LAK on r²SCAN geometries run on low-density non-crystalline InGaZnO4 (mass density 5.53 g/cm³), O atom (bonded to 2 Ga and 1 Zn; 2.91 Å from the defect) at an O vacancy (charge 0; the missing O was bonded to 1 In, 1 Ga and 1 Zn; nearest metals Zn at 1.4 Å, Ga at 1.7 Å, In at 1.9 Å, Zn at 2.8 Å and Zn at 3.4 Å) (remark: such values missed their lab check; a learned potential made the glass) finished: C_Q (e²qQ/h) of ¹⁷O = 5.46 MHz